{"formula": "AlNbNi2", "sg": "Fm-3m, no. 225", "case": "(1 1 0) surface, spin polarization neglected", "xc": "r²SCAN", "E_surf [J/m2]": 2.09}
{"formula": "YB2C2", "sg": "P4/mbm, no. 127", "case": "(0 0 1) surface", "xc": "r²SCAN", "E_surf [J/m2]": 1.78}
{"formula": "ZnTi3Sb2", "sg": "P-4m2, no. 115", "case": "(1 1 1) surface", "xc": "r²SCAN", "remark": "perhaps lowered by a distortion", "E_surf [J/m2]": 0.91}
{"formula": "CuNa2P", "sg": "Cmcm, no. 63", "case": "(1 0 0) surface", "xc": "r²SCAN", "E_surf [J/m2]": 0.45}
{"formula": "OsRu2PaB", "sg": "P4/mmm, no. 123", "case": "(0 0 1) surface", "xc": "r²SCAN", "E_surf [J/m2]": 2.67}
{"formula": "hydrophilite (calcium chloride)", "case": "(1 0 0) surface", "xc": "r²SCAN", "remark": "perhaps lowered by a distortion", "E_surf [J/m2]": 0.31}
{"formula": "AlRe2", "sg": "I4/mmm, no. 139", "case": "(0 0 1) surface", "xc": "r²SCAN", "E_surf [J/m2]": 2.96}
{"formula": "Pd4Os3Re5", "sg": "P3m1, no. 156", "case": "(0001) surface", "xc": "r²SCAN", "E_surf [J/m2]": 1.38}
{"formula": "β-mercury sulfide", "case": "(1 1 0) surface", "xc": "GGA-PBE", "E_surf [J/m2]": 0.17}
{"formula": "antiperovskite Mn3CuN", "sg": "Pm-3m", "case": "(100) surface", "xc": "r²SCAN", "E_surf [J/m2]": 1.56}
{"formula": "Bi2OCl2F2", "sg": "P-1, no. 2", "case": "(0 0 1) surface", "xc": "r2SCAN+rVV10", "E_surf [J/m2]": 0.21}
{"formula": "CsCl-type PdY", "case": "(2 2 1) surface", "xc": "r²SCAN", "E_surf [J/m2]": 1.22}
{"formula": "GaTa3C2", "sg": "P-3m1, no. 164", "case": "(10-13) surface", "xc": "r²SCAN", "E_surf [J/m2]": 1.86}
{"formula": "OsCoW4", "sg": "I422, no. 97", "case": "(1 0 1) surface, spin polarization neglected", "xc": "r²SCAN", "E_surf [J/m2]": 3.32}
{"formula": "Rh2YGe2", "sg": "I4/mmm, no. 139", "case": "(1 0 3) surface", "xc": "r²SCAN", "E_surf [J/m2]": 1.33}
{"formula": "ThTc2", "sg": "P63/mmc", "case": "(0001) surface", "xc": "r²SCAN", "E_surf [J/m2]": 1.80}